Simulation summary

| Compound | Space group | Case | Theory | Remark | Result |
|---|---|---|---|---|---|
| a free-standing (111) film of 5 cation layers cut from monoclinic (P21/c) ZrO2 | - | with 3 HCl taken up on each face per 49 Å² cell | PBEsol on r²SCAN+rVV10 geometries | not checked against measurements | surface energy γ (mean of both faces, relative to the crystal and free HCl at 0 K) 0.00 J/m^2; formation energy relative to monoclinic P21/c bulk and gas-phase HCl at 0 K -0.8 meV per cation; [E(slab + n HCl) − E(bare slab) − n E(HCl)]/n -1.321 eV |
| the gas-phase dissociative ionization e⁻ + SiFI2 → SiFI + I⁺ + 2 e⁻ | - | - | PBE0-D3(BJ)//ωB97X-D3(BJ) | not checked against measurements | thermochemical threshold E_th(0 K) 11.99 eV |
| single Mo adatom on W(110) with Al in a quarter of its top layer | - | - | DFT (PBEsol) | not checked against measurements; the added element's arrangement is assumed | E_d (hopping, easiest direction) 1.606 eV |
| F-covered bixbyite Y₂O₃(111) with 3.1 F atoms per nm² | - | reaction Y(hfac)2* + F* → Y vacancy + YF(hfac)2(g) at a top Y atom (originally bonded to 3 O and 3 F), 1.94 nm² cell | rev-vdW-DF2//r²SCAN+rVV10 | not checked against measurements; a state may be metastable | energy required for desorption of the etch product 6.40 eV |
| TiSi | Pnma | N hopping between interstitial positions | PBEsol on rescaled r²SCAN geometries | not checked against measurements | classical energy barrier to three-dimensional migration (no ZPE) 1.62 eV; activation energy for three-dimensional migration including r2SCAN zero-point energy 1.61 eV |
| a fault with a vector of about [0.67 -0.33 0.16], which began as the Al-rich antiphase boundary on (1 1 1) with displacement vector 1/2[1 -1 1] in CsCl-type IrAl | - | - | r2SCAN meta-GGA | it slid to another displacement vector as it relaxed | radius of the largest empty sphere, measured to the nearest nucleus 2.11 angstrom |
| gaseous YCl2(OiPr)⁺ | - | doublet, cation of: dichloro(isopropoxo)yttrium | ωB97X-D3(BJ) | - | Y–Cl distance (center to ligand) 2.378 angstrom; R_Y–O 2.213 angstrom; angle subtended at Y by two Cl atoms 117 degrees; smallest Cl–Y–O bond angle 99 degrees; widest Cl–Y–O angle 105 degrees |
| gas-phase dissociative electron attachment e⁻ + Fe(CO)4(SMe2) → Fe(CO)3(SMe2)⁻ + CO | - | - | r²SCAN-D4//ωB97X-D3(BJ) | not checked against measurements; the double hybrid and the other functionals disagree | thermochemical threshold E_th(0 K) 0.05 eV |
| Nb(NMe2)5 adsorbed on bare Cu(111) | - | coverage 0.67 per nm², intact | vdW-DF2 | the same calculation in r2SCAN+rVV10 missed its lab check | ΔE_ads (negative means binding) -0.79 eV |
| AlAs | F4̄3m | H in an interstitial site at the intrinsic (111) stacking fault, charge +1 | PBEsol on r²SCAN geometries | not checked against measurements | minimum segregation energy over sites in the planar fault, for the side of the polar fault on which the defect has the lower energy, negative if bound to the fault -0.044 eV |
| gas-phase EI fragmentation pathway AsF₄ + e⁻ → AsF₃ + F⁺ + 2e⁻ | - | - | PBE0-D3(BJ)//ωB97X-D3(BJ) | not checked against measurements | thermochemical threshold E_th(0 K) 18.93 eV |
| ferroelectric LiTaO₃ | - | In atom occupying a Li lattice site (InLi) | DD-RSH-CAM | a further charge may be stable | max. stable charge state q 2 e; lowest thermodynamically stable charge state 0.00 e |
| gas-phase reaction Ta(NtBu)(NEt2)3 + SiH4 → Ta(NtBu)H(NEt2)2 + SiH3(NEt2) | - | - | PBE0-D3(BJ)//ωB97M-V | not checked against measurements; the saddle lies below the separated products | single-step enthalpy of the transition state relative to separated reactants at 298 K 47.8 kJ/mol |
| amorphous GeO₂ network | - | reaction Ge-O + H2 → Ge-H + H-O of one molecule with one Ge-O bond, at one 1.75 Å bond picked as typical, with the attacked Ge bonded to 4 O, and the leaving O to 2 Ge at an angle of 132° to the bond | r²SCAN on r²SCAN+rVV10 geometries | not checked against measurements; a learned potential made the glass | pre-reactive complex energy relative to the separated reactants (free molecule and empty glass) 0.00 eV |
| 4H-SiC | P63mc | Sr on Si's site, 4H polytype, quasi-cubic (k) Si site, charge -2, no free-carrier scattering, 1e20 defects/cm³, 300 K, relaxation-time approximation | PBEsol (partly with r²SCAN force constants) + T-matrix and Boltzmann transport | the same calculation in r2SCAN missed its lab check on dopants that give free carriers; the defect's scattering is probably a little low; may not be converged in the phonon mesh; from a small supercell, whose images affect the defect strongly | phonon frequency at 50% cumulative lattice thermal conductivity 4.1 THz; phonon MFP Λ at κ_cum/κ_L = 50% 210 nm |
| amorphous 3:1:2 indium-gallium-zinc oxide | - | O atom (bonded to 2 In and 1 Zn; to 3 In and 1 Zn without the defect; 1.79 Å from the defect) at an O vacancy (charge +2; the missing O was bonded to 3 In; nearest metals In at 2.1 Å, In at 2.2 Å, In at 2.6 Å, In at 2.7 Å and Zn at 3.6 Å) | LAK on r²SCAN geometries | such values missed their lab check; a learned potential made the glass | nuclear quadrupole coupling constant C_Q of ¹⁷O 5.10 MHz |
| FeSi-type RuSi | P213 | Te on Si's site, with the pure elements as reservoirs | r²SCAN with HSE06 band edges | an unsure finite-size correction; not checked against measurements | defect formation energy E^f for a mid-gap Fermi level 3.32 eV; ground-state defect charge for E_F − E_V = E_g/2 2 e |
| 4-atom In cluster on Ru(0001), with a full layer of H in fcc hollows | - | lowest form found, unreacted with the surface | RPBE | the same calculation in r2SCAN+rVV10 missed its lab check | average adatom–adatom binding energy per atom of the cluster, isolated-adatom reference (positive = attractive) -0.05 eV; adatom detachment energy (one atom, final state an isolated adatom) -0.09 eV; per-atom atomization energy of the supported cluster, to free atoms and the bare surface 1.85 eV; dissociation energy into adsorbed 2-atom and 2-atom clusters -0.05 eV |
| dimerized Si(100)-(2×1) with one terminal Si-H bond per dimer atom | - | etch step (*Si)2(*SiH)SnH + F2(g) → (*Si)(*SiH)SnHF + *SiF (F2 breaking the Sn-Si back bond; Sn in place of the reacting Si atom), 1.18 nm² cell | r²SCAN+rVV10 | - | shift in the out-of-plane dipole per cell relative to the pre-step surface (positive toward vacuum, after reaction and loss of any volatile product) -0.17 e Å |
| Ti atom adsorbed on Si-terminated C49-TiSi₂(021) | - | ideal cut | r²SCAN + transition-state theory with r²SCAN vibrations | this method missed its lab check on pure metals' adatoms; a lower path may exist; uses lower magnetic states in which it wasn't relaxed; another, rearranged cut of this plane is lower; this ideal face wouldn't be stable in equilibrium | lg D_defect (D in cm²/s, 300 °C, ⊥ [100]) -16.2; base-10 logarithm of the surface mass-transport coefficient δD in cm³ s⁻¹ across [100] at 100 °C, stoichiometric material -51.4; base-10 logarithm of the surface mass-transport coefficient δD in cm³ s⁻¹ across [100] at 300 °C, stoichiometric material -36.6; base-10 logarithm of the surface mass-transport coefficient δD in cm³ s⁻¹ across [100] at 400 °C, stoichiometric material -32.5 |
| a free-standing (101) film of 6 cation layers cut from polar orthorhombic (Pca21) Hf0.5Zr0.5O2 | - | polar axis c, Hf and Zr in alternate planes, with 3 H2O taken up on each face and 1 × (H⁺ taken off on the positive face and H⁺ added on the negative face) per 37 Å² cell | r²SCAN+rVV10 | not checked against measurements | mean cation–anion bond length in cation layer 1 (numbered from the positively polarized face) 2.100 angstrom; mean cation–anion bond length in cation layer 2 (numbered from the positively polarized face) 2.162 angstrom; mean cation–anion bond length in cation layer 3 (numbered from the positively polarized face) 2.138 angstrom; mean cation–anion bond length in cation layer 4 (numbered from the positively polarized face) 2.139 angstrom; mean cation–anion bond length in cation layer 5 (numbered from the positively polarized face) 2.144 angstrom; mean cation–anion bond length in cation layer 6 (numbered from the positively polarized face) 2.141 angstrom |
| the reaction Co(iPr-dad)2* → Co(CH3CH(CH3)NCHCHNC(CH3)CH3)(iPr-dad)* + H* on Al/Co-terminated CoAl(110) | - | iPr-dad: 1,4-diisopropyl-1,4-diazabutadiene | rev-vdW-DF2 | this method missed its lab check; the program warned about an electronic state | reaction barrier measured from the adsorbed reactant 0.16 eV; E_TS − E(gas-phase reactant) -1.92 eV |
| bare Mo(110) | - | reaction [C4H7O]* + Mo(cht)(CO)3 → [C4H7O]Mo(cht)(CO)2* + CO (Mo(cht)(CO)3 = tricarbonyl(cycloheptatriene)molybdenum) at a full inhibitor layer of butanal (bound by butanal → C4H7O* + ½ H2; 5.9 per nm²), less one molecule per cell,, 1.54 nm² cell, gas at 10 Pa | transition-state theory on optB88-vdW//r²SCAN+rVV10 | not checked against measurements; a spectator ligand has slipped on or left its metal; an unconfirmed saddle; with estimated vibrations | base-10 logarithm of the per-site net rate in s⁻¹ at 150 °C, assuming no competing reactions -29.5; base-10 logarithm of the per-site net rate in s⁻¹ at 250 °C, assuming no competing reactions -24.7; base-10 logarithm of the per-site net rate in s⁻¹ at 350 °C, assuming no competing reactions -21.4 |
| Al₃Zr | Pm3̄m | 0.2 at.% excess Zr | PBEsol + dilute-defect thermodynamics | the same calculation in r2SCAN missed its lab check on diffusion in compounds; a lower path may exist | total effective activation energy for diffusion by vacancy pairs (divacancies) at 300 °C, formation plus migration 4.24 eV |
| antiparallel bilayer of Bi2Se3 on InSe midway between AbbA BaCbA and AbbA CbAcB stacking | - | sites lettered from the bottom, anions in capitals, strained to a common lattice | optB86b-vdW | not checked against measurements | dipole potential step (upper vacuum relative to lower vacuum) 0.0 mV |
| amorphous 1:3:2 indium-gallium-zinc oxide | - | Ga atom (bonded to 4 O at 1.82 to 1.84 Å), defect-free, quenched sample 5 | r²SCAN with semicore states | such values missed their lab check; a learned potential made the glass | gallium-71 quadrupolar coupling C_Q 6.9 MHz |
| second transition state in the aqueous cleavage of the Si-N bond of Si(NH2)(OH)2-NH2 (a cluster model of silicon nitride) by HF with H3O⁺ | - | 3 further explicit waters, etchant at 1 mol/L, its parts already together, associative path; at this point: 2 H transfers | B3LYP-D4/C-PCM | - | Si-N bond distance (bond to the leaving group) 1.854 angstrom; imaginary frequency magnitude 452 cm-1 |
| Zn₂SnO₄ | P4₁22 | Pb atom occupying a Zn lattice site (PbZn), on the 4c site with 4 O neighbours at a mean 1.99 Å | r2SCAN meta-GGA | - | unpaired electron number in the q = +2 state 0.0; unpaired electron number in the q = +1 state 1; unpaired electron number in the q = 0 state 0.0; μ_Pb in the PAW sphere at defect charge state q = +1 0.19 Bohr magnetons |
| gas-phase dissociative ionization e⁻ + GaMe(iBu) → GaMe⁺ + iBu + 2 e⁻ | - | - | r²SCAN-D4//ωB97X-D3(BJ) | not checked against measurements | thermochemical threshold E_th(0 K) 9.01 eV |
| InGaZnO₄ | P2/m | Sn–H defect pair (Sn_Ga–Hᵢ), with its cations ordered, net spin 1 μB at charge +1 and 0 μB at charge 0, in a metastable form at charge 0 | HSE06 hybrid DFT | one charge is never the lowest (negative U); the pair isn't bound at some charges; such energies were too low in their lab check | vertical optical transition energy for electron ionization at q = 0 1.90 eV; vertical luminescence energy for valence-band hole capture, initial defect charge 0 1.11 eV |
| wurtzite-structure ZnO with 33.3% of its cation sites occupied by Sr | - | stress-free, one quasi-random Zn32Sr16O48 cell | r²SCAN+rVV10 | - | effective coordination of Zn atoms 3.9; mean bond length around Zn 1.989 angstrom; effective coordination of Sr atoms 4.2; mean bond length around Sr 2.382 angstrom; effective coordination of O atoms 3.2; mean bond length around O 2.030 angstrom |
| amorphous 1:1:4 indium-gallium-zinc oxide | - | O atom (bonded to 1 In, 1 Ga and 1 Zn; 3.78 Å from the defect) at interstitial H (charge -1; as a hydroxyl; nearest metals Zn at 2.4 Å, Zn at 2.4 Å, Ga at 3.1 Å, In at 3.4 Å and Ga at 3.4 Å) | LAK on r²SCAN geometries | such values missed their lab check; a learned potential made the glass; metals trap two of the electrons, and in HSE06 such forms are almost never as stable as charge +1 | nuclear quadrupole coupling constant C_Q of ¹⁷O 4.74 MHz |